Calculated properties

r2SCAN run on wurtzite AlN with B on 16.7% of the cation sites, stress-free, one quasi-random Al40B8N48 cell, single domain (remark: not checked against measurements) finished: elastic modulus C11 = 436 GPa, elastic modulus C12 = 145 GPa, elastic modulus C13 = 118 GPa, elastic modulus C33 = 401 GPa, elastic modulus C44 = 133 GPa
HSE06 run on wurtzite GaN with titanium substituted on 12.5% of cation sites and a compensating cation-vacancy concentration of 4.17% of cation sites, 0 GPa, Ga₄₀Ti₆N₄₈ quasirandom supercell, single configuration, one polar domain (remark: not checked against measurements) finished: elastic modulus C11 = 321 GPa, elastic modulus C12 = 128 GPa, elastic modulus C13 = 99 GPa, elastic modulus C33 = 322 GPa, elastic modulus C44 = 86 GPa